Calculated properties

1. α-cristobalite SiO2(101) with 4.9 single silanols per nm², band of the rock of CH3 bonded to Si (mixed with the bend of OH bonded to Si; the highest in wavenumber of 3 such; 4 modes per cell) at the reacting site after the step O-H* + SiMe3(NMe2) → O-SiMe3* + HNMe2, 1.6 nm² cell: rev-vdW-DF2 (remark: not checked against measurements; the product may have lower forms) surface-normal component of the infrared intensity per cell 58 km/mol
2. t-Hf0.75Zr0.25O2:Mg (P42/nmc) with 6.25% Mg on the cation sublattice and 3.12% charge-compensating V_O on the O sublattice, cell and ions relaxed to zero stress, single Hf23Zr7Mg2O62 SQS cell: hybrid DFT (HSE06) (remark: the same calculation in r2SCAN+rVV10 missed its lab check; the tetragonal cell is distorted, and is tetragonal only on average) mean static dielectric constant at fixed strain 29.3, minimum principal value of the static relative permittivity tensor at fixed strain 19.5, intermediate principal low-frequency dielectric constant at constant strain, ionic plus electronic 29.8, maximum principal static dielectric constant, strain-clamped 38.6
3. bare β-Si3N4 (0001) surface, surface Si atom (bonded to 3 N, and to N of the adsorbate; 0.3 Å below the adsorbate-free surface's top heavy atom; one of 3 alike) beside intact adsorbed W(NtBu)2(NMe2)2, surface coverage 0.67 nm⁻²: r2SCAN ΔSCF on r2SCAN+rVV10 geometries (remark: its lab check passed, but had no case like this; the surface is metastable, as it has a lower form; partly dissociated, with a bond stretched by over 18%) Si 2p3/2 binding energy (referenced to the vacuum level of the adsorbate-free surface, calibrated to one measured line) 106.95 eV, ΔBE(Si 2p3/2) vs. the substrate peak 0.14 eV, initial-state contribution to the substrate-referenced silicon 2p3/2 binding-energy shift 0.24 eV, ΔBE_final(Si 2p3/2) vs. substrate peak -0.10 eV
4. amorphous HfO2 with 6.7 OH per nm², recoil ejection of OH from the surface, kick along the outward normal to the group OH as a whole, which has 2 O-Hf bonds to the surface and whose O lies 1.41 Å below the highest atom, 1.19 nm² cell at 0 K: DFT (r2SCAN) (remark: not checked against measurements; a learned potential made the glass) ΔE for removal of neutral OH to infinity (all atoms frozen) 6.42 eV
5. gaseous GaMe3(thf), name: trimethyl(tetrahydrofuran)gallium: r2SCAN-D4//ωB97X-D3(BJ) (remark: not checked against measurements; the ion is at best metastable; a dipole-bound anion wouldn't show in this basis) adiabatic electron affinity (AEA) with the anion as a loose complex of fragments -0.41 eV
6. amorphous In-Zn oxide (In:Zn = 1:1), mean spectrum of 8 random O atoms, defect-free, quenched sample 7, 1 eV broadening, energy scale calibrated to ZnO's measured peak: r2SCAN with half a core hole (remark: such values missed their lab check; a learned potential made the glass) O K-edge XANES onset energy at σ = 0.25 Mb 531.26 eV, O K-edge XAS centroid (528–548 eV) 538.53 eV, 1st peak energy in O K-XANES (of 2 peaks) 534.1 eV, photon energy of O K-edge absorption peak 2 of 2 538.1 eV
7. h-BN [P63/mmc], H(i) defect, total magnetization (μB): 0 for q = +1, 1 for q = 0: DD-r2SCAN + one-dimensional multiphonon theory with HSE06 coupling (remark: one charge is never the lowest (negative U); the carrier changes its orbital on the way; such values missed their lab check badly, and real capture can be far faster) σ_p (direct multiphonon, 300 K, q = 0) 3.8e-19 cm²
8. otherwise H-terminated Si(111), reaction Si3H8(g) → Si2H5* + SiH3* (dissociative adsorption) at two neighbouring top atoms (bare Si and bare Si), surface supercell of 1.15 nm²: transition-state theory on rev-vdW-DF2//r2SCAN+rVV10 (remark: r2SCAN+rVV10 missed its lab check on barriers; a lower path may exist) log10 of the rate constant in s⁻¹ from the adsorbed state at 800 °C 9.9, log10 of the rate constant in s⁻¹ from the adsorbed state at 1000 °C 10.3
9. hexagonal La2O3, clean (0001) surface, ordered monolayer of the phosphonic acid C10H6F17O3P (R-PO(OH)2 → RPO3H* + H*, R = 1H,1H,2H,2H-perfluorodecyl, H* on a surface anion): rev-vdW-DF2 (remark: this kind of calculation missed its lab check; at one density or more, protons moved, so the layer isn't quite the equation's product; at one density or more, includes a rearrangement of the surface) most stable coverage by energy per molecule (among 2.49, 2.99 and 3.74) 2.99 molecules/nm²
10. AlN(0001) with 0.75 ML OH and 0.25 ML H2O together capping every top Al atom, surface O atom (bonded to H and Al; accepting an H bond from O; level with the adsorbate-free surface's top heavy atom; one of 2 alike) beside reacted Hf(NMe2)4 (turned into C8H26HfN4 (with H2 from the slab, on O)), surface coverage 1.00 nm⁻²: r2SCAN+rVV10 (remark: the slab has an unscreened polarization field; the surface is metastable, as it has a lower form; other products may be lower) r(O-H) 0.97 Å, r(O-Al) 1.76 Å, hydrogen-bond distance to the H of the donor O–H group 1.99 Å
11. step NH2* + O* → NH* + OH* on ZrSi2(021) in the setting with c < a < b, Si-terminated: RPBE//rev-vdW-DF2 (remark: not checked against measurements) reaction energy with each species adsorbed separately 0.54 eV
12. c-CCCHCHCH/Ir(100): optB88-vdW//rev-vdW-DF2 (remark: the same calculation in rev-vdW-DF2 missed its lab check) formation energy relative to CH4(g) and H2(g) 4.77 eV
13. reaction SiH3N(CH3)2* → N(CH3)2* + SiH3* on Si-terminated C54-TiSi2(111) precovered with 5.9 I per nm², A = 1.36 nm²: rev-vdW-DF2 (remark: this method missed its lab check on clean surfaces' barriers; the layer has a lower arrangement that the search missed; the surface itself rearranges; it binds differently on the clean surface; the clean surface's value is doubtful) ΔE_a,app (covered − clean), with gas-phase reference states 0.73 eV
14. P21/c HfO2 with 6.25% of the cations replaced by La and 6.25% by V, cell and ions relaxed to zero stress, single Hf28La2V2O64 SQS cell: DFT (r2SCAN) (remark: not checked against measurements) relative energy (polar Pca2_1 phase = 0) -40.9 meV per formula unit
15. SiH2(NHtBu)2 adsorbed on bare wurtzite ZnO(10-10), undissociated, 0.54 molecules/nm²: r2SCAN+rVV10 (remark: not checked against measurements; at best metastable, as a reacted form is lower in r2SCAN+rVV10) E_ad (negative values indicate attraction to the surface) -3.04 eV
16. bare tetragonal SrTiO3(001), SrO-ended, ordered monolayer of the thiol C6H6S (R-SH → RS* + H*, R = phenyl, H* on a surface anion), 3.3 molecules per nm², 1 per cell: rev-vdW-DF2 average number of bonds to the surface 2 per molecule, average S–Sr bond length (molecule–surface) 3.00 Å
17. 3C-SiC [F-43m], interstitial N, 3C polytype, charge -1, C1 symmetry, local vibrational mode: the 2nd highest of 2, mostly of atoms other than the defect's N: PBEsol at r2SCAN's lattice (remark: may lie within the host's longitudinal optical band) wave number within the harmonic approximation 961 cm⁻¹
18. gaseous WI, name: tungsten monoiodide: binary-encounter-Bethe (BEB) theory on G0W0 levels//ωB97X-D3(BJ) (remark: not checked against measurements) total electron-impact ionization cross section at 50 eV 13.2 Å², total electron-impact ionization cross section at 70 eV 12.9 Å², total electron-impact ionization cross section at 100 eV 11.8 Å², total electron-impact ionization cross section at 200 eV 8.64 Å², total electron-impact ionization cross section at 500 eV 4.81 Å², total electron-impact ionization cross section at 1000 eV 2.85 Å²
19. O vacancy with added 2 H near the interface of SiO2 on Si(001) (model 3), a-SiO2 side of interface 1, d = 1.8 Å: HISS (remark: one site in one model; shallow levels aren't counted; its depth differs with its charge) most stable charge state over the full Si bandgap 0.00 e
20. clean (-111)-oriented monoclinic ZrO2 surface, surface Zr atom (bonded to 6 O, and to O of the adsorbate; 1.4 Å below the adsorbate-free surface's top heavy atom; one of 3 alike) beside intact adsorbed dicobalt hexacarbonyl tert-butylacetylene, surface coverage 0.75 nm⁻²: PBEsol ΔSCF on r2SCAN+rVV10 geometries (remark: its lab check passed, but had no case like this; at best metastable, as a reacted form is lower; less sure, as electrons probably drifted into a level that the hole pulls down; less sure for a transition metal in a compound) ΔBE(Zr 3d5/2) vs. the substrate peak 0.04 eV
21. amorphous In-Ga-Zn oxide (In:Ga:Zn = 1:4:1), Ga atom (bonded to 5 O; 2.61 Å from the defect) at interstitial H (charge -1; as H on metal; nearest metals Ga at 1.5 Å, Ga at 2.6 Å, Ga at 2.6 Å, In at 2.9 Å and Zn at 3.2 Å): DFT (r2SCAN) (remark: not checked against measurements; a learned potential made the glass; usually not the lowest form at this charge; includes a lasting rearrangement of the glass; without the cell's charged background, about 0.2 eV higher per unit of positive charge; with the core hole its sign may differ) ΔE_B(Ga 1s, initial state) with respect to the pristine-film Ga average -0.44 eV, defect-induced initial-state shift in the Ga 1s binding energy of the same atom 0.08 eV
22. non-crystalline In-Ga oxide of metal composition In:Ga = 1:5, O atom (bonded to 3 Ga; 2.45 Å from the defect) at interstitial H (charge -1; as a hydroxyl; nearest metals Ga at 2.4 Å, Ga at 2.5 Å, Ga at 2.5 Å, Ga at 2.7 Å and Ga at 2.8 Å): HSE06 on r2SCAN geometries (remark: such values missed their lab check; a learned potential made the glass; metals trap two of the electrons, and in HSE06 such forms are almost never as stable as charge +1) ¹⁷O NMR quadrupolar coupling parameter C_Q 5.85 MHz
23. reaction Mo(HCl)(NH)* → Mo(NH)* + HCl* on β-Mo2N(001): non-spin-polarized r2SCAN+rVV10//rev-vdW-DF2 in VASP (remark: the same calculation in rev-vdW-DF2 missed its lab check; these minima needn't be the lowest) forward E_b with the local minimum just ahead of the TS on the path as initial state 0.380 eV, reverse E_a from the product-side minimum next to the TS 0.171 eV
24. amorphous-phase Al2SiO5, reaction Si-O + H2 → Si-H + H-O of one molecule with one Si-O bond, representative scissile bond of 1.61 Å, attacked Si center 4-fold coordinated by O, departing O 2-fold by Si with a bond angle of 144°: r2SCAN+rVV10 (remark: not checked against measurements; a learned potential made the glass; the search is unsure in glasses with a metal) energy of the pre-reaction complex relative to the gas-phase molecule and the bare glass -0.14 eV
25. WSe2, W primary knock-on atom (PKA), polytype 2H, knock-on atom with 6 bonds to Se, 150-atom box at 0 K, r2SCAN+rVV10 cell parameters, knock-on direction roughly 3° from [0001] and 48° away from heading toward a bonded neighbor, Se atom 4.9 Å ahead lying 0.2 Å off the launch axis, initial kinetic energy 17.2 eV, one simulation: HSE06 on r2SCAN geometries (remark: not checked against measurements; run without spin, though a magnetic state lies lower) total formation energy of the relaxed residual defects 8.95 eV
26. strained SiO2 etching by H2PO4⁻(aq) (ring cluster Si(OH)2O(SiH2O), Si-O bond broken at Si(OH)2-O), with 3 extra explicit water molecules and 1 M etchant, via an associative route: ωB97M-V/SMD//B3LYP-D4 (remark: this method missed its lab check) overall free-energy barrier ΔG‡ (25 °C, largest climb from the reactants or any earlier minimum) 10.3 kJ/mol, decadic logarithm of the Eyring–Polanyi rate per bond in s⁻¹ at 25 °C with etchant at 1 mol dm⁻³ 11.0
27. bare rutile TiO2(110), ligand transfer O* + Hacnac → O-H* + acnac* (acnac = 4-iminopent-2-en-2-olate), which hands acnac to a top Ti atom (originally bonded to 5 O), 1.15 nm² cell: ωB97M-V//r2SCAN+rVV10 (remark: not checked against measurements; sensitive to the slab's thickness) binding energy of the reactant on the surface before reaction (negative if bound) -2.19 eV, E(product) − E(separated reactants) -1.90 eV
28. ZnInGaO4 [R3m], Sc on Zn's site, ordered model, charge +1, no free-carrier scattering, 1e20 defects/cm³: HSE06 (partly with r2SCAN force constants) + T-matrix and Boltzmann transport (remark: the same calculation in r2SCAN missed its lab check on dopants that give free carriers; the defect's scattering is probably a little low; the real, disordered material conducts heat much less well) average phonon-defect scattering rate at 1 THz due to force-constant changes only 0.037 ns⁻¹, average phonon-defect scattering rate at 1.5 THz due to force-constant changes only 0.22 ns⁻¹, average phonon-defect scattering rate at 2 THz due to force-constant changes only 0.81 ns⁻¹
29. cubic Y2O3 [Ia-3], Sb(Y) defect, charge +1, spin 1/2, on the Y site with 6 O at a mean 2.28 Å, about C3 symmetry, nucleus: Y with 6 O at 2.23 to 2.40 Å, 3.52 Å from the atom with the most spin, mean of 3 alike: DD-PBE0 on HSE06 geometries (remark: this charge is never the stable one; the isotropic part lacks core polarization) ⁸⁹Y isotropic hyperfine coupling constant -1.89 MHz, axial component b of the ⁸⁹Y hyperfine tensor (where A∥ = a + 2b) -0.16 MHz
30. ordered Hf0.5Zr0.5O2 [Pc], Ta(Hf)–C(O) complex, polar orthorhombic, layer-by-layer Hf/Zr ordering on (001), defect charge +3, O site (nearest neighbors: 2 Hf at 2.04–2.13 Å, 1 Zr at 2.17 Å): DFT (r2SCAN) (remark: such values missed their lab check) initial-state O 1s core-level binding energy shift relative to pristine bulk for an atom 3.2 Å from the defect center (3rd highest value among 3 inequivalent site types at that distance) 0.41 eV, initial-state O 1s core-level shift (ΔBE) from pristine bulk for one atom in the shell 3.2 Å from the defect center, ranked 2nd of the shell's 3 site classes by decreasing value 0.47 eV, initial-state O 1s ΔBE referenced to the defect-free host (1 atom, distance to defect center 3.2 Å, algebraic maximum over 3 nonequivalent sites at that distance) 0.88 eV, initial-state O 1s core-level binding energy shift relative to the pristine crystal for an atom 3.4 Å from the defect center 0.48 eV, initial-state O 1s ΔBE referenced to the defect-free host (1 atom, distance to defect center 3.5 Å, algebraic minimum over 2 nonequivalent sites at that distance) 0.33 eV, initial-state chemical shift of the oxygen 1s binding energy, referenced to the perfect lattice, for the atom with the higher value of 2 distinct kinds lying 3.5 Å from the centre of the defect 0.58 eV
31. non-crystalline Ga-Zn oxide of metal composition Ga:Zn = 1:5, Zn atom (neighbours O at 1.93, 1.99 and 2.13 Å; H at 1.61 Å; nearest metal Ga at 2.69 Å; 1.61 Å from the defect) at an O vacancy holding one H (charge -1; as H on metal; the missing O was bonded to 1 Ga and 3 Zn; nearest metals Ga at 1.6 Å, Zn at 1.8 Å, Zn at 2.1 Å, Zn at 2.7 Å and Ga at 3.2 Å): DFT (r2SCAN) (remark: not checked against measurements; a learned potential made the glass; metals trap two of the electrons, and in HSE06 such forms are almost never as stable as charge +1; without the cell's charged background, about 0.2 eV higher per unit of positive charge; with the core hole its sign may differ) ΔE_B(Zn 1s, initial state) with respect to the pristine-film Zn average 0.68 eV, defect-induced initial-state shift in the Zn 1s binding energy of the same atom 0.32 eV
32. t-Te, K(i) defect: r2SCAN+rVV10 QTAIM charge of the K atom with the defect in the +1 charge state 0.71 e